First-principles data

crystal, system, theory, remark, "activation energy of the reaction from the adsorbed state, from the local Arrhenius slope at 250 °C [eV]", log10 of the rate constant from the adsorbed state in s⁻¹ at 250 °C, log10 of the rate constant of the reverse reaction in s⁻¹ at 250 °C, log10 of the reactive sticking coefficient at 250 °C
OH-terminated amorphous SiO2 (4.1 OH nm⁻²), "reaction O-H* + Ru(EtCp)(dmpd) → O-Ru(EtCp)* + Hdmpd (Ru(EtCp)(dmpd) = (2,4-dimethylpentadienyl)(ethylcyclopentadienyl)ruthenium) at a full inhibitor layer of (dimethylamino)trimethylsilane (bound by SiMe3(NMe2) + H* → SiC3H9* + C2H7N; 2.8 per nm²), lateral cell area 1.45 nm², under 10 Pa of gas", transition-state theory on rev-vdW-DF2//r²SCAN+rVV10, "not checked against measurements; from a constrained structure, not a true saddle; one patch of a glass that a learned potential made; the slab has a lower form; with estimated vibrations", 2.71, -12.8, 9.2, -28.2